DFT results

Bi3Y2Ca3 (P63/mcm, no. 193) by r²SCAN+rVV10 → density 6.25 g/cm3, energy relative to competing phases 73 meV/atom, energy of cohesion 3.78 eV per atom, total DOS at the Fermi energy 0.55 per eV per atom
Ca2Mg3CdNiS7 (P1) by DFT (r2SCAN) → density 3.40 g/cm3, energy relative to competing phases 85 meV/atom, energy of cohesion 4.07 eV per atom